Simulation summary

Q: What does HSE06 give for an O vacancy with 2 H atoms added near the interface between orthorhombic HfO2(100) and amorphous SiO2 (in orthorhombic HfO2, 0.3 Å from interface 1) (remark: one site in one model; a metastable level; the passivant doesn't stay bonded at the defect; includes a wider rearrangement of the stack; its depth differs with its charge; this method missed its lab check)?
A: The trap level Et(+4/+3) referenced to EV of orthorhombic HfO2 is 4.28 eV and the trap level Et(+3/+2) referenced to EV of orthorhombic HfO2 is 1.69 eV.